Simulation summary

SrLaBS₄ in #11 / r²SCAN / magnetic moment: 0.00 μB/atom
La₂ThB₆C₃ in #166 / r²SCAN+rVV10 / current spin polarization (I_maj − I_min)/(I_maj + I_min): 0.0 % / √⟨v_F²⟩: 5.71 10⁵ m/s / lowest intraband plasma frequency over all polarization directions: 3.21 eV / ρλ product: 18.0 10⁻¹⁶ Ω m² / minimum ρλ over the transport axes: 15.5 10⁻¹⁶ Ω m² / highest ρλ among the transport axes: 26.8 10⁻¹⁶ Ω m²
Li₂SnTe₂ in #164 / HSE06 / computed minimum direct energy gap: 1.15 eV
BC2N in R3m / r²SCAN / inverse absorption coefficient α⁻¹ at 30.4 nm from time-dependent density functional theory: 23.9 nm / inverse absorption coefficient α⁻¹ at 58.4 nm from time-dependent density functional theory: 4.8 nm / TDDFT reflectance at 30.4 nm: 4.6 % / TDDFT reflectance at 58.4 nm: 40.7 %
K₂Li₂Be₃F₁₀ in #18 / r²SCAN+rVV10 / formation energy from the elements: -3.35 eV/atom
TlPaO₄ in #15 / r²SCAN / magnetic moment: 0.00 μB/atom
WOBr₃ in #2 / r²SCAN, of the electrons alone, at long wavelengths / n_max − n_min: 0.623 / optical index n: 2.501
Ca₅Pt₃Au₂As₅ in #187 / r²SCAN+rVV10 / plasma frequency maximized over polarization directions: 4.99 eV / ħω_p,max − ħω_p,min: 3.72 eV
BaAg₂TiS₄ in #121 / HSE06 / computed band gap: 1.43 eV
SrPtCd₂ in #63 / r²SCAN / formation energy from the elements: -0.61 eV/atom
YZn₂ in #227 / PBEsol / ρ_calc: 6.65 g cm⁻³ / DOS at the Fermi level: 0.61 per eV per atom
Mg₂PdIn in #123 / r²SCAN+rVV10 / ρ_calc: 6.12 g cm⁻³ / energy relative to competing phases: 57 meV per atom / atomization energy per atom: 3.07 eV/atom / DOS at the Fermi level: 0.30 per eV per atom
orthorhombic Ag₂SO₄ in #70 / r²SCAN / magnetic moment: 0.00 μB/atom
Li₂MgF₄ in #65, without spin polarization / r²SCAN+U / ρ_calc: 2.68 g cm⁻³
CaSn₂Ge₂Te₅ in #12, temperature: 300 / PET-OMAD, anharmonic (SCPH), static frequency at 300 K (on a structure that the potential relaxed and DFT didn't) / static ω(Γ) of the lowest optical branch at T = 300 K (SCPH, MLIP): -12 1/cm
HfBe₂ in #194 / r²SCAN+rVV10 / formation energy from the elements: -0.20 eV/atom
LiAg₂Sb in #63 / r²SCAN / mean atomic volume: 20.8 Å³ per atom
ZrV₂O₆F₂ in #12 / r²SCAN+rVV10 / ρ_calc: 3.48 g cm⁻³ / atomization energy per atom: 6.16 eV/atom
BaSeS in #2 / r²SCAN+rVV10 / computed band gap: 1.05 eV
Au2SO4 in C222 / PBE / computed minimum direct energy gap: 1.78 eV
LaTe5 in P4/nmm / r²SCAN+rVV10, from the Fermi surface / ⟨ωp⟩: 6.80 eV
RbNaTiO3 in C2/c / r²SCAN+rVV10 / mean atomic volume: 14.6 Å³ per atom
InGaAl3As5 in P1 / r²SCAN+rVV10 / magnetic moment: 0.00 μB/atom
ordered CdTe₀.₅Se₀.₅ in #115 / r²SCAN+rVV10 / ρ_calc: 5.70 g cm⁻³ / energy relative to competing phases: 15 meV per atom / atomization energy per atom: 2.57 eV/atom
MgMoB₃ in #63 / r²SCAN / mean atomic volume: 9.6 Å³ per atom
SrO in #194 / r²SCAN / electron band mass: 0.42 mₑ [observed: SrO (Fm-3m): electron mass 0.77 m_e (polaron, Hall mobility)]
kesterite Cu₂ZnSnS₄ / r²SCAN+rVV10, averaged at 300 K / direction-averaged hole mass: 0.82 mₑ
RbTaWO6 in Imma / r²SCAN+rVV10 / computed minimum direct energy gap: 3.39 eV [observed: RbTaWO6 (Fd-3m): band gap 3.8 eV (powder)]
BaSrTi2O6 in R3m / r²SCAN+rVV10 / magnetic moment: 0.00 μB/atom
Y₂Se₃ in #63 / HSE06 / computed minimum direct energy gap: 1.60 eV
BaTiWO₆ in #149 / HSE06 / mean atomic volume: 14.8 Å³ per atom
CaMg₂As₂ in #164 / r²SCAN / maximum eigenvalue of the hole effective-mass tensor: 1.04 mₑ / VB1–VB2 splitting at the VBM: 0.14 eV / minimum CB to CB+1 separation ΔE_min around the CBM: 1.09 eV / minimum energy spacing between the highest and second-highest valence bands near the band edge: 0.06 eV / energy of the lowest opposite-spin conduction state above the conduction band minimum: 0.00 eV / energy separation between the VBM and the opposite-spin valence band edge: 0.00 eV